Computed values

Crystal	Symmetry	Theory	Single-crystal elastic constant C33 [GPa]	Single-crystal elastic constant C44 [GPa]	ν (Hill average)	Polycrystalline longitudinal sound velocity [km/s]	Aggregate shear-wave velocity V_S [km/s]	θ_D from the mean sound velocity [K]
FeIr2Ga3	P4/mmm	HSE06	396.4	101.4	0.299	5.267	2.820	398.6